compound; system; theory; remark; out-of-plane polar off-centering of cations relative to anions in cation plane 7 [Å]; out-of-plane polar off-centering of cations relative to anions in cation plane 8 [Å]
wurtzite-phase Al0.67Sc0.33N(0001) layer between two platinum (111) contacts held at the same potential; 8 cation planes thick, ordered alloy with zigzag chains of the rarer cation, fcc Pt strained to fit the film, abrupt single-domain model, with Sc in place of all the outermost cations at its top interface, polarized toward the top interface, planes counted from the interface that the polarization points away from; r2SCAN+rVV10; not checked against measurements; 0.53; 0.75
short-circuited Ru(0001)/wurtzite Al0.67Sc0.33N(0001)/Ru(0001) capacitor; 8 cation planes thick, ordered alloy with zigzag chains of the rarer cation, hcp Ru strained to fit the film, abrupt single-domain model, polarized from bottom to top, with one N moved from the film's outermost layer into the electrode at the top interface, one per 83 Å², neutral cell, planes counted from the interface that the polarization points away from; r2SCAN+rVV10; not checked against measurements; 0.49; 0.67